{"formula": "BaNiScTe3", "sg": "No. 12", "xc": "r²SCAN+rVV10", "energy of formation [eV/atom]": -1.29}
{"formula": "CsDyMo2O8", "sg": "P2/c", "xc": "DFT-HSE06", "remark": "4f levels left out", "computed band gap [eV]": 5.01}
{"formula": "Y12Co5Sb", "sg": "No. 71", "xc": "DFT-r2SCAN", "largest spin moment within a sphere [μB]": 1.52}
{"formula": "Ti3Co5P4", "sg": "No. 6", "xc": "DFT-r2SCAN", "resistivity times mean free path along worst axis [×10⁻¹⁶ Ω m²]": 72.7, "spin polarisation of current [%]": 26}